Task: estimate the v2-sregTM result for orthorhombic Hf₃InP (Cmcm, orthorhombic).
Answer: density of states within about 0.2 eV of the Fermi level 0.661 states/eV per atom

Task: estimate the DFT-PBEsol result for rhombohedral Zr₂GaB (R3̄m, rhombohedral) (-1% biaxial strain in the (11-20) plane).
Answer: density of states within about 0.2 eV of the Fermi level 0.446 states/eV per atom, mean Fermi velocity 4.772 10⁵ m/s, energy relative to the unstrained cell 2.469 meV/atom and mean in-plane stress, positive in tension -2.274 GPa

Q: What does DFT-r2SCAN give for orthorhombic Ag₇In (Pmmm, orthorhombic) (on the lattice of Ag7Al)?
A: The density of states within about 0.2 eV of the Fermi level is 0.252 states/eV per atom, the shear modulus (Hill average) is 31.87 GPa, the Young's modulus (Hill average) is 88.35 GPa, the Poisson's ratio (Hill average) is 0.386, the longitudinal speed of sound in a polycrystal is 4.025 km/s and the transverse speed of sound in a polycrystal is 1.733 km/s.

Task: estimate the DFT-PBEsol result for PdCu2Te6 (P-31m).
Answer: density of states within about 0.2 eV of the Fermi level 0.520 states/eV per atom

Task: estimate the DFT-PBEsol result for tetragonal WPd₆Ga (P4/mmm, tetragonal) (-1% biaxial strain in the (100) plane).
Answer: density of states within about 0.2 eV of the Fermi level 0.689 states/eV per atom, energy relative to the unstrained cell 2.820 meV/atom and mean in-plane stress, positive in tension -2.988 GPa

Task: estimate the AM05 result for tetragonal Ti₅TaSb₂ (P4̄m2, tetragonal) (remark: doubtful: the average over energy may be far from the value at the Fermi level itself, and can even change the other way).
Answer: density of states within about 0.2 eV of the Fermi level 1.569 states/eV per atom

Task: estimate the DFT-r2SCAN result for tetragonal FeNi₂Ga (I4/mmm, tetragonal) (on the lattice of FePt2Ga).
Answer: density of states within about 0.2 eV of the Fermi level 0.687 states/eV per atom, mean Fermi velocity 3.586 10⁵ m/s, spin polarisation near the Fermi level -51.96 % and largest spin moment on one atom 3.306 μB

Task: estimate the DFT-r2SCAN result for L12 PtNi₃ (Pm3̄m, cubic) (+3.6% shear strain between [110] and [001]) (remark: doubtful: the cells may be in different spin or electronic states, so their differences needn't come from the stated change).
Answer: density of states within about 0.2 eV of the Fermi level 1.162 states/eV per atom, mean Fermi velocity 2.989 10⁵ m/s, spin polarisation near the Fermi level -73.69 %, energy relative to the unstrained cell 4.909 meV/atom and shear stress 4.311 GPa

Q: What does DFT-r2SCAN give for orthorhombic LaPdInGa₂ (Imm2, orthorhombic) (+4.5% biaxial strain in the (100) plane, other dimensions held)?
A: The density of states within about 0.2 eV of the Fermi level is 0.499 states/eV per atom, the energy relative to the unstrained cell is 46.20 meV/atom and the mean in-plane stress, positive in tension is 6.852 GPa.

Task: estimate the DFT-r2SCAN result for monoclinic In₄N₂PAs (Cm, monoclinic).
Answer: density of states within about 0.2 eV of the Fermi level 0.132 states/eV per atom

Q: What does TPSS give for NbMo (Cmmm)?
A: The density of states within about 0.2 eV of the Fermi level is 0.630 states/eV per atom and the mean Fermi velocity is 7.484 10⁵ m/s.

Task: estimate the DFT-r2SCAN result for NaTiS2 (P-3m1).
Answer: density of states within about 0.2 eV of the Fermi level 0.644 states/eV per atom and mean Fermi velocity 2.997 10⁵ m/s

Task: estimate the rVV10 result for trigonal ZrSnPtSe₆ (P3m1, trigonal) (+3% biaxial strain in the (0001) plane, other dimensions held).
Answer: density of states within about 0.2 eV of the Fermi level 0.162 states/eV per atom, energy relative to the unstrained cell 19.28 meV/atom and mean in-plane stress, positive in tension 3.842 GPa

Task: estimate the DFT-r2SCAN result for Zr4SiN5 (R-3m) (at 2 GPa).
Answer: density of states within about 0.2 eV of the Fermi level 0.337 states/eV per atom

Q: What does DFT (LDA) give for hexagonal Sc₃RuIr₂Al₃ (P6̄2m, hexagonal) (-3.6% uniaxial strain along [0001])?
A: The density of states within about 0.2 eV of the Fermi level is 0.760 states/eV per atom, the energy relative to the unstrained cell is 8.791 meV/atom and the uniaxial stress, positive in tension is -5.130 GPa.

Q: What does DFT-PBEsol give for orthorhombic V₃Rh₃Co₂ (Immm, orthorhombic)?
A: The density of states within about 0.2 eV of the Fermi level is 1.119 states/eV per atom, the spin polarisation near the Fermi level is 3.67 % and the largest spin moment on one atom is 0.437 μB.

Task: estimate the DFT (LDA) result for orthorhombic CdZn₂STe₂ (C222, orthorhombic) (+2% biaxial strain in the (001) plane).
Answer: density of states within about 0.2 eV of the Fermi level 0.031 states/eV per atom, energy relative to the unstrained cell 4.807 meV/atom and mean in-plane stress, positive in tension 1.579 GPa

Q: What does WC give for rhombohedral divanadium trisulfide (R3̄c, rhombohedral) (remark: doubtful: the average over energy may be far from the value at the Fermi level itself, and can even change the other way)?
A: The density of states within about 0.2 eV of the Fermi level is 0.621 states/eV per atom.

Task: estimate the LDA (VWN) result for TiWAl6 (C2/m) (+1% uniaxial strain along [100]).
Answer: density of states within about 0.2 eV of the Fermi level 0.241 states/eV per atom

Task: estimate the PBEsol+SOC result for hexagonal MoPd₅ (P6̄2m, hexagonal).
Answer: density of states within about 0.2 eV of the Fermi level 0.998 states/eV per atom

Q: What does r2SCAN+D3(BJ) give for rhombohedral platinum sesquisulfide (R3̄m, rhombohedral) (at 4.5 GPa)?
A: The density of states within about 0.2 eV of the Fermi level is 0.223 states/eV per atom.

Q: What does DFT-HSE06 give for Hf5Cd4Al (P4/mmm)?
A: The density of states within about 0.2 eV of the Fermi level is 0.699 states/eV per atom.

Q: What does DFT-PBEsol give for Ta6FeAlGa (P-6)?
A: The density of states within about 0.2 eV of the Fermi level is 0.608 states/eV per atom.

Task: estimate the r2SCAN+rVV10 result for tetragonal AgCu₂Br₄ (P4̄2m, tetragonal) (at 1 GPa).
Answer: density of states within about 0.2 eV of the Fermi level 0.940 states/eV per atom

Task: estimate the DFT-r2SCAN result for tetragonal Ti₂MnIr₂PdIn₂ (P4̄m2, tetragonal) (on the lattice of Ti2MnIr2PdAl2).
Answer: density of states within about 0.2 eV of the Fermi level 0.299 states/eV per atom

Q: What does r2SCAN-L give for W2Ti3C5 (R-3m)?
A: The density of states within about 0.2 eV of the Fermi level is 0.295 states/eV per atom.

Task: estimate the r2SCAN+D3(BJ)-ATM+SOC result for tetragonal In₄BiS₃ (I4/mmm, tetragonal) (at 3 GPa).
Answer: density of states within about 0.2 eV of the Fermi level 0.343 states/eV per atom

Q: What does DFT (LDA) give for rhombohedral CdGaBiTe (R3m, rhombohedral)?
A: The density of states within about 0.2 eV of the Fermi level is 0.046 states/eV per atom.

Q: What does DFT-PBEsol give for NiAgAl2 (Fm-3m)?
A: The density of states within about 0.2 eV of the Fermi level is 0.229 states/eV per atom and the mean Fermi velocity is 10.90 10⁵ m/s.

Q: What does AM05 give for NiAs-type palladium monoantimonide?
A: The density of states within about 0.2 eV of the Fermi level is 0.471 states/eV per atom and the mean Fermi velocity is 7.695 10⁵ m/s.

Q: What does DFT-HSE06 give for A15 Cr3Rh (Pm-3n) (-1% biaxial strain in the (001) plane)?
A: The density of states within about 0.2 eV of the Fermi level is 0.813 states/eV per atom, the energy relative to the unstrained cell is 4.510 meV/atom and the mean in-plane stress, positive in tension is -6.231 GPa.

Q: What does WC give for monoclinic Au₃Ag₇ (C2/m, monoclinic)?
A: The density of states within about 0.2 eV of the Fermi level is 0.260 states/eV per atom.